{"formula": "V4Be2C5", "sg": "#166", "xc": "DFT (r2SCAN)", "modulus of rigidity (G) [GPa]": 227, "E-modulus [GPa]": 531}
{"formula": "In", "sg": "#194", "expt.": "In (face-centred tetragonal, I4/mmm): shear modulus = 3.73 GPa, Young's modulus = 11 GPa", "xc": "DFT (r2SCAN)", "modulus of rigidity (G) [GPa]": 6, "E-modulus [GPa]": 16}
{"formula": "Dy2O2S", "sg": "#164", "xc": "DFT (r2SCAN)", "modulus of rigidity (G) [GPa]": 73, "E-modulus [GPa]": 184}
{"formula": "IrO3", "sg": "#167", "xc": "DFT (r2SCAN)", "modulus of rigidity (G) [GPa]": 102, "E-modulus [GPa]": 244}
{"formula": "CsSH", "sg": "#87", "xc": "DFT (r2SCAN)", "modulus of rigidity (G) [GPa]": 10, "E-modulus [GPa]": 24}
{"formula": "Sc2MgB6", "sg": "#65", "xc": "DFT (r2SCAN)", "modulus of rigidity (G) [GPa]": 178, "E-modulus [GPa]": 403}
{"formula": "FeAl2Si", "sg": "#136", "xc": "DFT (r2SCAN)", "modulus of rigidity (G) [GPa]": 67, "E-modulus [GPa]": 170}
{"formula": "pyrochlore Gd2Mn2O7", "xc": "DFT (r2SCAN)", "modulus of rigidity (G) [GPa]": 115, "E-modulus [GPa]": 290}